Simulation summary

CaBeBCN (space group Fmmm) / r2SCAN / formation energy: -0.78 eV atom⁻¹